Q: What does r²SCAN+rVV10 give for a shorted capacitor of wurtzite Ga0.67Sc0.33N (0001) between Zr-ended ZrB2(0001) electrodes (8 cation planes thick, ordered alloy with zigzag chains of the rarer cation, AlB2-type ZrB2 strained to fit the film, single domain) (remark: not checked against measurements)?
A: The second in-plane principal strain ε2 of the electrode lattice-matched to the film (tension positive) is 4.4 % and the first principal strain ε1 of the electrode lattice-matched to the film (tension positive) is 4.4 %.

Task: estimate the r²SCAN+rVV10 result for (0001)-oriented wurtzite Ga0.67Sc0.33N between short-circuited nickel-terminated NiAl(001) electrodes (8 cation planes thick, ordered alloy with zigzag chains of the rarer cation, CsCl-type NiAl strained to fit the film, abrupt single-domain model) (remark: not checked against measurements).
Answer: second in-plane principal strain ε2 of the electrode lattice-matched to the film (tension positive) 0.2 % and first principal strain ε1 of the electrode lattice-matched to the film (tension positive) 4.1 %